| Crystal | Symmetry | Case | Functional | Remark | Result |
|---|---|---|---|---|---|
| verbeekite (palladium diselenide) | - | CB electrons | r²SCAN+SOC | The undoped crystal's own electrons and holes change the coefficient by 10 μV/K or more up to 10¹⁹ per cm³ at 300 K, up to 10²⁰ at 600 K and up to 10²⁰ at 900 K, and the second set's often at heavier doping and lower temperature too. Those values hang on the gap, and on giving electrons and holes the same relaxation time. r2SCAN usually makes a gap too narrow. HSE06 gives these bands a gap of 0.71 eV | Seebeck coefficient at 600 K (doping 1e+18 per cm³) -95 μV/K; Seebeck coefficient at 600 K (doping 1e+19 per cm³) -119 μV/K; Seebeck coefficient at 600 K (doping 1e+20 per cm³) -176 μV/K; Seebeck coefficient at 600 K (doping 1e+21 per cm³) -68 μV/K |
| weberite Naples yellow | Ima2, no. 46 | - | DFT (r2SCAN) | signs depend on the cell's orientation | piezoelectric stress coefficient (e15) 0.35 C/m²; piezoelectric stress coefficient (e24) 0.22 C/m²; piezoelectric stress coefficient (e31) 0.27 C/m²; piezoelectric stress coefficient (e32) 0.37 C/m²; piezoelectric stress coefficient (e33) 0.09 C/m² |